Calculated properties

Compound; Space group; System; Method; Remark; Result; experimental value
Pt2Si; I4/mmm; +2.4% biaxial strain in the (110) plane; r²SCAN; without LO-TO splitting; ω_max(Γ) 303 cm-1; -
GaSc2N3; P6_3/mmc; -; PET-MAD-S 1.6 (machine-learned potential); -; E_form -1.5 eV/atom; -
MgZnGe2O6; R3; -; PBEsol; -; "calculated density 5.570 g cm⁻³; average nearest-neighbor distance 1.903 Å; lattice parameter a 4.971 Å; unit-cell parameter c 13.83 Å; mean distance between the germanium site and the 6 closest atoms 1.913 Å"; -
Cr4GaInC2; P-6m2; -; LDA; -; E_form -0.1 eV/atom; -
HgTiO2Cl2; Pmm2; -; PBE+D3(BJ); -; "calculated density 5.266 g cm⁻³; average nearest-neighbor distance 2.178 Å; lattice parameter a 3.391 Å; lattice constant b 3.731 Å; unit-cell parameter c 8.756 Å; mean distance between the mercury site and the 6 closest atoms 2.562 Å"; -
SiGe5N8; I-4; +1% biaxial strain in the (001) plane; r²SCAN; doubtful; directionally averaged hole effective mass (harmonic mean) 1.552 m₀; -
tetragonal BaTiO3; P4mm; -; HSE06; -; calculated direct band gap 3.606 eV; smallest direct gap = 3.13 eV (tetragonal, single crystal, 298 K, from k^2 extrapolation, optical absorption edge)
LaAu3; Fm-3m; on the lattice of Mg3La; vdW-DF-cx; without LO-TO splitting; ω_max(Γ) 94 cm-1; -
GeSi3O8; C2; +1.6% uniaxial strain along [010]; MACE-MPA-0 (machine-learned potential); -; "strain-induced change in total energy 0.616 meV per atom; σ (uniaxial, tension positive) 0.793 GPa"; -
Cu3O4; I4_1/amd; -; PET-OMat-S (machine-learned potential); doubtful: it relaxed to a cell whose proportions differ from the given one's by over 8%; atomic volume 11 A^3/atom; -
ZnPbO2; -; sheet; PBE; doubtful; CBM depth below vacuum 2.2 eV; -
ScOH; Fddd; -; PBE; -; "calculated density 3.021 g cm⁻³; average nearest-neighbor distance 2.063 Å; lattice parameter a 6.814 Å; lattice constant b 8.042 Å; unit-cell parameter c 9.944 Å; mean distance between the scandium site and the 6 closest atoms 2.082 Å"; -